DFT results

[r2SCAN+D4+SOC] Ga5N4P in R3m, neutral native Ga interstitial, 30-atom supercell: density of states within about 0.4 eV of the Fermi level = 0.100 states/eV per atom
[DFT-r2SCAN] Mg5Pt6Ni intermetallic in Immm, neutral Mg vacancy defect (site 3 of 3), 36-atom supercell: density of states within about 0.4 eV of the Fermi level = 0.506 states/eV per atom